{"formula": "V-Fe-Co-Pt compound VFeCoPt", "sg": "No. 47", "xc": "DFT (PBEsol)", "remark": "doubtful", "volume [Å^3/atom]": 12.1}
{"formula": "Br1 Ir1 Se1", "sg": "No. 59", "case": "at 3 GPa", "xc": "DFT (LDA)", "volume [Å^3/atom]": 20.9}
{"formula": "Ca-Rh compound CaRh5", "sg": "No. 191", "xc": "BEEF-vdW", "volume [Å^3/atom]": 17.5}
{"formula": "Zr-In-Ga compound Zr3In2Ga", "sg": "No. 123", "case": "-2.25% uniaxial strain along [100]", "xc": "PET-OMat-S (machine-learned potential)", "volume [Å^3/atom]": 20.9}
{"formula": "Al2 B1 In2 P5", "sg": "No. 8", "case": "+1.2% biaxial strain in the (010) plane", "xc": "DFT (r2SCAN)", "volume [Å^3/atom]": 20.6}
{"formula": "ordered Ge0.5Sn0.5Ta2C2", "sg": "No. 82", "xc": "DFT (PBEsol)", "volume [Å^3/atom]": 15.9}
{"formula": "ordered SrZr0.5Ti0.5O3", "sg": "No. 123", "xc": "DFT (r2SCAN)", "volume [Å^3/atom]": 13.2}
{"formula": "Ge3 Pb1 Te4", "sg": "No. 221", "xc": "vdW-DF2", "volume [Å^3/atom]": 34.3}
{"formula": "MgMn2NP", "sg": "Cmcm", "xc": "DFT (r2SCAN)", "volume [Å^3/atom]": 11.2}
{"formula": "Ge1 In1 P1", "sg": "No. 156", "xc": "hybrid DFT (HSE06)", "volume [Å^3/atom]": 24.8}
{"formula": "Rh-Co compound RhCo", "sg": "No. 166", "xc": "MACE-MPA-0 (machine-learned potential)", "volume [Å^3/atom]": 13.0}
{"formula": "Ta-Ru-Au compound TaRu4Au", "sg": "No. 216", "xc": "TM", "volume [Å^3/atom]": 15.3}
{"formula": "niobium phosphide (NbP)", "sg": "No. 62", "xc": "rev-vdW-DF2", "volume [Å^3/atom]": 15.2}
{"formula": "Sr3AsClBr2", "sg": "P4/mmm", "case": "+1% biaxial strain in the (001) plane", "xc": "LAK", "volume [Å^3/atom]": 35.2}
{"formula": "Ba1 Ca2 F1 Ga1 O4", "sg": "No. 140", "case": "-3% biaxial strain in the (001) plane", "xc": "hybrid DFT (HSE06)", "volume [Å^3/atom]": 13.1}
{"formula": "Cl2 Nb1 O1", "sg": "No. 12", "xc": "HSE06+D3", "volume [Å^3/atom]": 20.4}